compound & case & theory & remark & result \\
\hline
initially bare amorphous HfO2, after adsorbing 5.0 HBr per nm² & 1.20 nm² cell & r2SCAN+rVV10 & a rebuilt layer, which a real surface needn't reach; one patch of a glass that a learned potential made & highest occupied level of the slab's upper half (relative to vacuum) -7.22 eV; lowest unoccupied level of the slab's upper half (relative to vacuum) -3.44 eV \\
RhF dissociation step (RhF(a) → Rh(a) + F(a)) on Rh(111) with an existing nitrogen adlayer of 6.0 atoms/nm² & 1.01 nm² cell & rev-vdW-DF2 & this method puts whole depositions too far uphill; the layer has a lower arrangement that the search missed & reaction energy (each species adsorbed separately) 0.39 eV \\